- La2IrGe3 (Pmm2): DFT (r2SCAN) R(450 nm) 47 %, R(550 nm) 50 %, R(633 nm) 52 %, R(650 nm) 53 %
- Sc-Zr-Co-Ru compound ScZrCoRu (P4mm, tetragonal): DFT (r2SCAN) plasma energy ħω_p 4.22 eV, root-mean-square Fermi velocity 5.81 ×10⁵ m/s, ρ·λ 16.7 ×10⁻¹⁶ Ω m², minimum unscreened plasma frequency 4.16 eV, maximum plasma frequency 4.34 eV, best-axis ρλ 15.4 ×10⁻¹⁶ Ω m²
- Al2ZnPdIr2Zr3 (Amm2, orthorhombic): DFT (r2SCAN) average atomic basin volume of zirconium from Bader analysis 13.6 Å³, average atomic basin volume of iridium from Bader analysis 27.7 Å³, average atomic basin volume of palladium from Bader analysis 26.1 Å³, average atomic basin volume of zinc from Bader analysis 15.1 Å³, average atomic basin volume of aluminum from Bader analysis 9.1 Å³
- Pt2Pb4Sb2O13 (Imm2, orthorhombic): DFT (r2SCAN) VB1–VB2 splitting 0.72 eV